amorphous Si2N2O with NH2 (1.7 nm⁻²), OH (3.4 nm⁻²) and NH (3.4 nm⁻²), after adsorption of HCl at 6.8 nm⁻² (cell area 1.18 nm²) was studied in r2SCAN+rVV10 (remark: a rebuilt layer, which a real surface needn't reach; one patch of a glass that a learned potential made; the starting surface has a lower form), where its mean Bader charge of lifted surface N bonded to 2 H from the added atoms, before modification equals -1.59 e and its mean net Bader charge after modification, lifted surface N atoms bonded to 2 added H atoms equals -1.12 e.

Within PBEsol on r2SCAN geometries, Y migration by the vacancy mechanism in NiSi2 in Fm-3m (on Ni's site, paired with a vacancy of Ni) (remark: the same calculation in r2SCAN missed its lab check) is found to have an extrinsic diffusion activation energy (fixed vacancy concentration) of 0.77 eV.

the bimolecular gas-phase exchange AlH(CH3)2 + SnCl4 → AlH(CH3)Cl + Sn(CH3)Cl3 was studied in CCSD(T)//ωB97X-D3(BJ) (remark: not checked against measurements), where its heat of reaction ΔH at 298 K equals -104.5 kJ/mol.

An O atom (bonded to 2 In and 2 Zn; 2.94 Å from the defect) at an O vacancy (charge +2; the missing O was bonded to 4 In; nearest metals In at 2.3 Å, In at 2.4 Å, In at 2.4 Å, Zn at 2.8 Å and In at 3.3 Å) in amorphous indium gallium zinc oxide with an atomic ratio of In:Ga:Zn = 1:1:2 was studied in r²SCAN (remark: not checked against measurements; a learned potential made the glass; includes a lasting rearrangement of the glass; without the cell's charged background, about 0.2 eV higher per unit of positive charge; with the core hole its sign may differ), where its ΔEB(O 1s, initial state) with respect to the pristine-film O average equals 0.58 eV and its initial-state chemical shift of the O 1s XPS binding energy from the same atom's defect-free value equals 0.24 eV.

Within r²SCAN, an O atom (bonded to 2 Ga and 1 Zn; 2.57 Å from the defect) at an O vacancy with one H 3.9 Å away (charge -1; as H on metal; the missing O was bonded to 1 In, 2 Ga and 1 Zn; the metals nearest to the vacant site are Zn at 1.5 Å, Ga at 1.8 Å, Ga at 2.1 Å, Zn at 2.6 Å and In at 3.6 Å) in amorphous In-Ga-Zn oxide (In:Ga:Zn = 2:3:1) (remark: not checked against measurements; a learned potential made the glass; metals trap two of the electrons, and in HSE06 such forms are almost never as stable as charge +1; without the cell's charged background, about 0.2 eV higher per unit of positive charge; with the core hole its sign may differ) is found to have a ΔEB(O 1s, initial state) with respect to the pristine-film O average of 0.05 eV and an initial-state chemical shift of the O 1s XPS binding energy from the same atom's defect-free value of 0.28 eV.

tetragonal (P4mm) KNbO3(001) sandwiched between short-circuited V(001) electrodes (16 cation planes thick, ending in NbO2 below and KO above, bcc V strained to fit the film, abrupt single-domain model, polarized away from the top interface) was studied in r2SCAN+rVV10 (remark: not checked against measurements; the electrode is strained by up to 5.8%; carriers spilled into the film in r2SCAN+rVV10, so barriers and fields reflect a pinned band edge, not the interface), where its film-center-to-bulk ratio of out-of-plane polarization equals 102 %.

surface dissociation of OH* to H* + O* on Ir(211) precovered by oxygen (9.1 atoms nm⁻²) (A = 1.09 nm²) was studied in harmonic transition-state theory on r2SCAN+rVV10//rev-vdW-DF2 (remark: the same calculation in rev-vdW-DF2 missed its lab check on clean surfaces' barriers; the layer rearranges into a lower form than its reference; the layer rearranges into a higher form than its reference, and a lower one may exist; the layer has a lower arrangement that the search missed; the search may have missed a lower arrangement of the layer), where its 300 °C reverse rate constant per site at unit coverages, log10(k/s⁻¹) equals 7.2.

the bcc Mo(110) / AlAu2-terminated P21/m AuAl(101) junction (from bottom to top, interface supercell of 13:3 surface cells, strain no more than 1.7%, close-packed rows 6° off those of the crystal before) was studied in r²SCAN (remark: an idealized interface; a layer is distorted or partly rebuilt; a lower structure may exist), where its Q_Bader/A of the lower Mo equals 0.2 e/nm² and its Bader net charge per unit area, upper AuAl equals -0.2 e/nm².